First-principles data

a-SiO2 (4.1 OH/nm²), C atom (in a molecule with no bond to the surface; bonded to 3 H and N; one of 6 alike) of intact adsorbed SiH(NMe2)3, surface coverage 0.69 nm⁻²
functional: HSE06 ΔSCF on r²SCAN+rVV10 geometries
remark: not checked against measurements; one small patch, and a learned potential made the glass; the surface is metastable, as it has a lower form
C 1s core-level shift relative to C bonded to 3 H and N in gas-phase SiH(NMe2)3: -0.03 eV